First-principles data

According to DFT-r2SCAN, In2Si (P2_1/m) has a volume of 24.8 Å^3/atom. According to DFT-PBEsol, ZrSnGe (Cmcm) has a total magnetic moment per atom of 0.00 Bohr magnetons per atom. According to PBEsol+DMFT at 600 K, Hf4VO8 (Pmmn) (double counting: following, bands: pbesol, kelvin: 600) has a smaller of the magnetic-ion shares of the valence and conduction band edge states in DMFT, taken as 0 when no gap exists or a wide band sets it of 0.00 %. At the r2SCAN+rVV10 level, Si2N3H (P63/m) shows an enthalpy of formation of -1.07 eV per atom. At the r2SCAN+U level, the (0001) surface plane of MnFeRuO6 (P312) shows a surface energy γ of 0.91 J/m^2. At the DFT-r2SCAN level, La2Cr2B3 (P6/mmm) shows a maximum local magnetic moment of 2.95 μB, a μ_0M_s of 0.16 T, a modulus of the electron spin polarization P(E_F) of 44 % and a min(E_non-FM) − E_FM of -259 meV per magnetic atom. At the DFT-r2SCAN level, TiAu8 (I4/mmm) shows a theoretical band gap of 0.00 eV. According to DFT-r2SCAN, Be3NiO5 (Cmc2_1) has an enthalpy of formation of -2.12 eV per atom. According to DFT-r2SCAN, Ca2FeNbO6 (C2/c) has a maximal altermagnetic spin-splitting energy of 0.52 eV, an avg. altermagnetic splitting ΔE_avg of 0.128 eV and an energy by which the lowest altermagnetic ordering is favored over its best non-AM competitor of 24.0 meV per magnetic atom. According to DFT-r2SCAN, Zn3InAlN4 (Pnma) has a volume of 12.2 Å^3/atom. According to r2SCAN+rVV10, TaNbGe2As6 (C2/m) has an enthalpy of formation of -0.32 eV per atom. According to DFT-r2SCAN, Mn4CoGa3 (Im-3m) has an enthalpy of formation of -0.23 eV per atom.